Simulation summary

CrCoNi<sub>3</sub> (space group P2<sub>1</sub>/m) | r²SCAN with spin–orbit coupling | magnetic anisotropy energy density: 0.029 MJ/m³ | MCA energy: 0.0025 meV per magnetic atom
Ta3FeRu4 (space group Pmmm) | r²SCAN with spin–orbit coupling | magnetic anisotropy energy density: 0.35 MJ/m³ | MCA energy: 0.27 meV per magnetic atom